[spline MEAM (force field)] Si (Ia-3), -3% biaxial strain in the (001) plane, other dimensions held: strain energy per atom = 49.54 meV/atom, mean in-plane normal stress in the tension-positive convention = -15.66 GPa
[DFT-PBEsol] In6N3PAs2 (#157): incompressibility = 80 GPa
[TPSSh] SrCaPCl (#156): calculated band gap Eg = 2.65 eV
[DFT-PBEsol] Cu4InAu3Sn4 (I-42m): calculated band gap Eg = 0.00 eV